DFT results

With RPBE, we obtain for interstitial N at the Al-terminated θ-CuAl2(001)/Ta-terminated WC-type TaN(0001) coincidence interface (one impurity atom per 1.08 nm², near-coincidence match of 3:15 surface cells, in-plane rotation 15°, misfit accommodated by straining TaN 0.1% and -3.7%) (remark: the same calculation in r2SCAN missed its lab check; an idealized interface, with no sites tried inside the TaN; the conductor would break within itself first; the fracture surfaces are metastable) a Rice-Wang ΔW_sep per solute, solute retained on the cleaved CuAl2 surface (< 0 embrittling) of -0.02 eV. With RPBE, we obtain for F impurity at the Σ5 (310)[001] symmetric tilt grain boundary in face-centered cubic Au (solute concentration at the boundary of 1 atom/0.54 nm²) (remark: only its sign in r2SCAN was checked against measurements) a change in Griffith work of interfacial separation per solute atom (Rice-Wang, negative if embrittling), solute at the energetically preferred site on either fracture surface of -0.91 eV. Calculations on Ti substituting for Sc at the coincidence interface of Al3Sc(111) with Ti(0001) (1 solute per 0.87 nm², 1:4 surface unit cell match, twist angle 0°, Ti strain -1.6% and -1.6%) with RPBE (remark: the same calculation in r2SCAN missed its lab check; an idealized interface, with no sites tried inside the Ti; the conductor would break within itself first) yield a Rice-Wang change in work of separation per solute atom, solute on the Ti fracture surface (negative if embrittling) of 3.16 eV. Calculations on interstitial F at the coincidence interface of C54 TiSi2(001) with N-terminated wurtzite AlN(000-1) (one solute atom per 0.79 nm², matched at 4:9 surface cells, rotated by 0.1°, AlN strained by 2.5% and 1.9%, with a the shortest axis and c the longest) with r2SCAN (remark: this method missed its lab check; an idealized interface, with no sites tried inside the AlN; the fracture surfaces are metastable; a lower, rearranged form on a fracture surface isn't counted; the conductor would break within itself first) yield a Rice-Wang ΔW_sep per solute, solute retained on the cleaved TiSi2 surface (< 0 embrittling) of -1.81 eV and an areal change in work of separation caused by the solute (negative if embrittling), solute on the TiSi2 fracture surface of -0.37 J/m2. With r2SCAN, we obtain for F at the Cu(111)/Ta2N(0001) coincidence interface (trigonal Ta2N, Ta-terminated) (one impurity atom per 0.72 nm², near-coincidence match of 13:9 surface cells, in-plane rotation 13.9°, misfit accommodated by straining Ta2N -1.2% and -1.2%) (remark: this method missed its lab check; an idealized interface, with no sites tried inside the Ta2N; the conductor would break within itself first) a Rice-Wang ΔW_sep per solute, solute retained on the cleaved Ta2N surface (< 0 embrittling) of -2.81 eV and an areal change in work of separation caused by the solute (negative if embrittling), solute on the Ta2N fracture surface of -0.63 J/m2. Calculations on Si at the coincidence interface of Ru(0001) with β-Si3N4(0001) (one impurity atom per 1.58 nm², near-coincidence match of 25:3 surface cells, in-plane rotation 30°, misfit accommodated by straining Si3N4 2.6% and 2.6%) with RPBE (remark: the same calculation in r2SCAN missed its lab check; an idealized interface, with no sites tried inside the Si3N4; the fracture surfaces are metastable; includes a transfer of charge that parted faces wouldn't have) yield a Rice-Wang ΔW_sep per solute, solute retained on the cleaved Si3N4 surface (< 0 embrittling) of 1.28 eV. Calculations on Ru substituting for Al at the coincidence interface of Al3Sc(111) with N-terminated wurtzite AlN(000-1) (one solute atom per 1.16 nm², matched at 4:13 surface cells, rotated by 13.9°, AlN strained by 3.2% and 3.2%) with r2SCAN (remark: this method missed its lab check; an idealized interface, with no sites tried inside the AlN; the conductor would break within itself first; the fracture surfaces are metastable) yield a Rice-Wang ΔW_sep per solute, solute retained on the cleaved Al3Sc surface (< 0 embrittling) of 0.52 eV and an areal change in work of separation caused by the solute (negative if embrittling), solute on the Al3Sc fracture surface of 0.07 J/m2. With RPBE, we obtain for Ga segregated at the Σ9 (114)[1-10] symmetric tilt grain boundary in bcc Mo (solute concentration at the boundary of 1 atom/0.84 nm²) (remark: only its sign in r2SCAN was checked against measurements) a change in Griffith work of interfacial separation per solute atom (Rice-Wang, negative if embrittling), solute at the energetically preferred site on either fracture surface of -1.16 eV. Calculations on Cl at the coincidence interface of Ru(0001) with N-terminated WC-type TaN(0001) (one solute atom per 1.01 nm², matched at 16:13 surface cells, rotated by 13.9°, TaN strained by 2.2% and 2.2%) with r2SCAN (remark: this method missed its lab check; an idealized interface, with no sites tried inside the TaN; the fracture surfaces are metastable) yield a Rice-Wang ΔW_sep per solute, solute retained on the cleaved TaN surface (< 0 embrittling) of -5.21 eV and an areal change in work of separation caused by the solute (negative if embrittling), solute on the TaN fracture surface of -0.82 J/m2. With PBEsol, we obtain for Ag substituting for Al at the Σ3 (112)[1-10] symmetric tilt grain boundary in CsCl-type RhAl (one solute atom per 0.87 nm²) (remark: not checked against measurements) a change in Griffith work of interfacial separation per solute atom (Rice-Wang, negative if embrittling), solute at the energetically preferred site on either fracture surface of -0.14 eV. With RPBE, we obtain for Mn at the Ir(111)/N-terminated wurtzite AlN(000-1) coincidence interface (one impurity atom per 0.77 nm², near-coincidence match of 4:3 surface cells, in-plane rotation 30°, misfit accommodated by straining AlN 1% and 1%) (remark: the same calculation in r2SCAN missed its lab check; an idealized interface, with no sites tried inside the AlN; the fracture surfaces are metastable) a Rice-Wang change in work of separation per solute atom, solute on the Ir fracture surface (negative if embrittling) of -0.02 eV. Calculations on Cu on Ni sites at the coincidence-matched bcc Ta(110)/NiAl(110) interface (1 solute per 0.70 nm², 2:3 surface unit cell match, twist angle 0°, Ta strain 0.1% and 0.1%) with RPBE (remark: the same calculation in r2SCAN missed its lab check; an idealized interface, with no sites tried inside the Ta; the conductor would break within itself first) yield a Rice-Wang change in work of separation per solute atom, solute on the Ta fracture surface (negative if embrittling) of 0.26 eV. With r2SCAN, we obtain for tin at the coincidence-lattice interface of iridium (111) with the nitrogen-terminated (111) face of TiN (one impurity atom per 1.02 nm², near-coincidence match of 16:13 surface cells, in-plane rotation 13.9°, misfit accommodated by straining TiN 0.8% and 0.8%) (remark: this method missed its lab check; an idealized interface, with no sites tried inside the TiN) a Rice-Wang change in work of separation per solute atom, solute on the Ir fracture surface (negative if embrittling) of -1.41 eV and a change in work of separation per unit area (solute on the Ir fracture surface) of -0.22 J/m2. With PBEsol, we obtain for Ni on the Si site at the (131) twin boundary in C54 TiSi2 (boundary solute density of one atom per 0.73 nm², a, b and c assigned from shortest to longest axis) (remark: not checked against measurements) a change in Griffith work of interfacial separation per solute atom (Rice-Wang, negative if embrittling), solute at the energetically preferred site on either fracture surface of 0.38 eV. Calculations on an atom of magnesium in place of silicon at the coincidence boundary between Si-terminated (111) CoSi2 and N-terminated (0001) TaN of the WC structure type (one impurity atom per 0.86 nm², near-coincidence match of 7:12 surface cells, in-plane rotation 10.9°, misfit accommodated by straining TaN -2.2% and -2.2%) with r2SCAN (remark: this method missed its lab check; an idealized interface, with no sites tried inside the TaN; a lower structure may exist; the clean interface may be only metastable; the conductor would break within itself first; the fracture surfaces are metastable) yield a Rice-Wang ΔW_sep per solute, solute retained on the cleaved TaN surface (< 0 embrittling) of -1.33 eV and an areal change in work of separation caused by the solute (negative if embrittling), solute on the TaN fracture surface of -0.25 J/m2. Calculations on Pd segregant at the N-terminated Ru(0001)/TiN(111) coincidence interface (one impurity atom per 1.01 nm², near-coincidence match of 16:13 surface cells, in-plane rotation 13.9°, misfit accommodated by straining TiN 0.3% and 0.3%) with RPBE (remark: the same calculation in r2SCAN missed its lab check; an idealized interface, with no sites tried inside the TiN) yield a Rice-Wang ΔW_sep per solute, solute retained on the cleaved TiN surface (< 0 embrittling) of 0.68 eV. With RPBE, we obtain for B segregated at the Σ9 (221)[1-10] symmetric tilt grain boundary in bcc W (solute concentration at the boundary of 1 atom/0.90 nm²) (remark: only its sign in r2SCAN was checked against measurements) a ΔW_sep per solute atom (Rice-Wang), as-cleaved solute site, negative for embrittlement of 1.94 eV. With r2SCAN, we obtain for Mo substituting for Al at the Σ5 (310)[001] symmetric tilt grain boundary in L1_2-Al3Sc (solute concentration at the boundary of 1 atom/1.06 nm²) (remark: not checked against measurements) a ΔW_sep per solute atom (Rice-Wang), as-cleaved solute site, negative for embrittlement of 1.11 eV, a change in work of separation per area, solute retained at the site exposed by cleavage of 0.17 J/m2 and an as-cleaved fracture-surface segregation energy relative to substitutional solute in bulk Al3Sc (negative = attractive) of -0.46 eV. Calculations on B interstitial at the B20-CoSi(001)/Ru(0001) CSL interface (1 solute per 0.96 nm², 5:15 surface unit cell match, twist angle 11.6°, Ru strain 2.5% and -1.4%) with RPBE (remark: the same calculation in r2SCAN missed its lab check; an idealized interface, with no sites tried inside the Ru; the interface was relaxed in a higher electronic state; the host has moments that may be an artifact; the conductor would break within itself first) yield a Rice-Wang change in work of separation per solute atom, solute on the Ru fracture surface (negative if embrittling) of -0.06 eV. With PBEsol, we obtain for interstitial B at the metastable form of the coincidence interface of C54 TiSi2(001) with N-terminated TiN(111) (1 solute per 1.38 nm², 7:19 surface-cell coincidence, twist 4.2°, TiN strain -3.1% and -3.6%, axes set so that a < b < c) (remark: the same calculation in r2SCAN missed its lab check; an idealized interface, with no sites tried inside the TiN; the clean interface may be only metastable; the fracture surfaces are metastable; may depend strongly on the coverage; the conductor would break within itself first) a Rice-Wang ΔW_sep per solute, solute retained on the cleaved TiN surface (< 0 embrittling) of -2.90 eV. Calculations on W at the coincidence interface of Cu(111) with Ta-terminated WC-type TaN(0001) (one solute atom per 0.66 nm², matched at 4:3 surface cells, rotated by 30°, TaN strained by -0.6% and -0.6%) with RPBE (remark: the same calculation in r2SCAN missed its lab check; an idealized interface, with no sites tried inside the TaN; the conductor would break within itself first) yield a Rice-Wang change in work of separation per solute atom, solute on the Cu fracture surface (negative if embrittling) of 1.11 eV. With RPBE, we obtain for Ti substituting for Si at the coincidence interface of tetragonal WSi2(110) with Ta-terminated WC-type TaN(0001) (one solute atom per 0.71 nm², matched at 4:9 surface cells, rotated by 0.2°, TaN strained by 3.1% and 2.3%) (remark: the same calculation in r2SCAN missed its lab check; an idealized interface, with no sites tried inside the TaN; the conductor would break within itself first) a Rice-Wang ΔW_sep per solute, solute retained on the cleaved TaN surface (< 0 embrittling) of 1.21 eV. With r2SCAN, we obtain for Ta at the Σ3 (111)[1-10] symmetric tilt grain boundary in fcc Rh (one solute atom per 0.75 nm²) (remark: only its sign was checked against measurements; the host has moments that may be an artifact) a change in Griffith work of interfacial separation per solute atom (Rice-Wang, negative if embrittling), solute at the energetically preferred site on either fracture surface of -0.33 eV and a change in ideal work of separation per area, solute in its most stable free-surface site on either side of -0.07 J/m2. With RPBE, we obtain for W at the Rh(111)/β-Si3N4(0001) coincidence interface (one impurity atom per 1.56 nm², near-coincidence match of 25:3 surface cells, in-plane rotation 30°, misfit accommodated by straining Si3N4 2% and 2%) (remark: the same calculation in r2SCAN missed its lab check; an idealized interface, with no sites tried inside the Si3N4; the fracture surfaces are metastable; includes a transfer of charge that parted faces wouldn't have) a Rice-Wang ΔW_sep per solute, solute retained on the cleaved Si3N4 surface (< 0 embrittling) of 3.23 eV. Calculations on Al substituting for Si at the coincidence interface of tetragonal MoSi2(110) with two sheets of graphene (one solute atom per 0.71 nm², matched at 4:13 surface cells, rotated by 13.9°, graphene strained by 2.1% and 1.8%) with RPBE+D4 (remark: the same calculation in r2SCAN missed its lab check; an idealized interface, with no sites tried inside the graphene) yield a Rice-Wang ΔW_sep per solute, solute retained on the cleaved MoSi2 surface (< 0 embrittling) of 0.06 eV. Calculations on H at the Σ27(115)[1-10] STGB in fcc Cu (solute concentration at the boundary of 1 atom/1.00 nm²) with PBEsol (remark: only its sign in r2SCAN was checked against measurements) yield a change in Griffith work of interfacial separation per solute atom (Rice-Wang, negative if embrittling), solute at the energetically preferred site on either fracture surface of -0.56 eV. With PBEsol, we obtain for P segregated to the coincidence interface between Cu(111) and C-terminated 3C-SiC(-1-1-1) (one impurity atom per 0.72 nm², near-coincidence match of 13:9 surface cells, in-plane rotation 13.9°, misfit accommodated by straining SiC -1.4% and -1.4%) (remark: the same calculation in r2SCAN missed its lab check; an idealized interface, with no sites tried inside the SiC) a Rice-Wang change in work of separation per solute atom, solute on the Cu fracture surface (negative if embrittling) of -0.06 eV. Calculations on Sc dopant at the coincident-lattice interphase boundary between Cu(111) and body-centred cubic Ta(110) (1 solute per 0.78 nm², 14:10 surface unit cell match, twist angle 10.2°, Ta strain 3.1% and -2.7%) with PBEsol (remark: the same calculation in r2SCAN missed its lab check; an idealized interface, with no sites tried inside the Ta; the conductor would break within itself first) yield a Rice-Wang change in work of separation per solute atom, solute on the Cu fracture surface (negative if embrittling) of -0.21 eV. With RPBE, we obtain for Mg impurity at the Σ5 (310)[001] symmetric tilt grain boundary in face-centered cubic Ir (solute concentration at the boundary of 1 atom/0.94 nm²) (remark: only its sign in r2SCAN was checked against measurements) a ΔW_sep per solute atom (Rice-Wang), as-cleaved solute site, negative for embrittlement of -0.02 eV. With RPBE, we obtain for Sn substituted at Cu sites of the θ-CuAl2(001)/TiN(001) coincidence interface, Al-terminated on the θ-CuAl2 side (one impurity atom per 0.72 nm², near-coincidence match of 1:4 surface cells, in-plane rotation 0°, misfit accommodated by straining TiN 0.3% and 0.3%) (remark: the same calculation in r2SCAN missed its lab check; an idealized interface, with no sites tried inside the TiN) a Rice-Wang ΔW_sep per solute, solute retained on the cleaved TiN surface (< 0 embrittling) of -0.23 eV. Calculations on Ti substituting for Sc at the coincidence interface of Al3Sc(111) with Ti-terminated TiN(111) (one impurity atom per 0.87 nm², near-coincidence match of 1:4 surface cells, in-plane rotation 0°, misfit accommodated by straining TiN -3.4% and -3.4%) with PBEsol (remark: the same calculation in r2SCAN missed its lab check; an idealized interface, with no sites tried inside the TiN; the conductor would break within itself first) yield a Rice-Wang ΔW_sep per solute, solute retained on the cleaved Al3Sc surface (< 0 embrittling) of 0.06 eV. Calculations on substitutional Mg on W sites at the (114)[1-10] symmetric tilt grain boundary of C11b-WSi2 (solute concentration at the boundary of 1 atom/0.82 nm²) with r2SCAN (remark: not checked against measurements) yield a change in Griffith work of interfacial separation per solute atom (Rice-Wang, negative if embrittling), solute at the energetically preferred site on either fracture surface of -1.98 eV, a change in ideal work of separation per area, solute in its most stable free-surface site on either side of -0.39 J/m2 and a fracture-surface segregation energy, lowest over the sites of both surfaces, relative to substitutional solute in bulk WSi2 (negative = attractive) of -3.39 eV.